Calculated properties

CaRhSn2, (001) film, about 15 Å thick, with Ga for the outermost Sn by DFT (PBEsol) => avg. NN distance rNN 2.691 Å, height difference Δz between the highest and lowest atoms 13.58 Å, nearest-neighbour separation between a substitutional atom and the host film 2.461 Å
trigonal Ru₂CoAg(112̄0) (space group P3m1, #156), 6.7 Å thick layer by DFT (PBEsol) => avg. NN distance rNN 2.489 Å, film thickness measured between the outermost atomic centers 5.735 Å, closest atom–atom distance 2.311 Å
TlCuTiTe3 (space group P21/m), (010) surface, 3.9 Å film by r2SCAN meta-GGA => avg. NN distance rNN 2.683 Å, film thickness measured between the outermost atomic centers 3.210 Å, closest atom–atom distance 2.454 Å
Ba3Al2Sn2, (100) film, about 11 Å thick, with Cd for the outermost Al by DFT (PBEsol) => avg. NN distance rNN 3.074 Å, height difference Δz between the highest and lowest atoms 9.685 Å, nearest-neighbour separation between a substitutional atom and the host film 2.931 Å
cubic Zr₃Al₂O(001) (space group P4₁32, #213), 3.7 Å thick layer by r2SCAN meta-GGA => avg. NN distance rNN 2.315 Å, film thickness measured between the outermost atomic centers 2.838 Å, closest atom–atom distance 2.085 Å
tetragonal Ag₃Te₂(001) (space group P4̄2₁m, #113), 5.1 Å thick layer by r2SCAN meta-GGA => avg. NN distance rNN 2.730 Å, film thickness measured between the outermost atomic centers 3.452 Å, closest atom–atom distance 2.717 Å
rhombohedral Ba₂NiCu(112̄0) (space group R3m, #160), 4.3 Å thick layer by r2SCAN meta-GGA => avg. NN distance rNN 2.618 Å, film thickness measured between the outermost atomic centers 2.592 Å, closest atom–atom distance 2.286 Å
cubic HfTiMoNi(110) (space group F4̄3m, #216), 4.4 Å thick layer by r2SCAN meta-GGA => avg. NN distance rNN 2.497 Å, film thickness measured between the outermost atomic centers 2.416 Å, closest atom–atom distance 2.441 Å